Compound & Space group & Theory & Result \\
\hline
Sr$_{2}$Au$_{12}$Zn$_{5}$ & R-3m & r2SCAN & average net Bader charge per Sr atom 1.49 e; average net Bader charge per Au atom -0.45 e; average net Bader charge per Zn atom 0.49 e \\
La$_{2}$RuAl$_{3}$ & P6$_{3}$/mmc & r2SCAN & calculated E$_{g}$ 0.00 eV \\
CmAtBr2 & C2/m & r²SCAN+rVV10 & hull distance 41 meV atom⁻¹; crystallographic density D$_{x}$ 6.36 g/cm³; total magnetic moment 0.00 μB per formula unit; energy of formation including the spin-orbit interaction -1.682 eV per atom \\
ScTi$_{3}$Ru$_{4}$ & Pmmm & r2SCAN & E$_{f}$ -0.79 eV per atom \\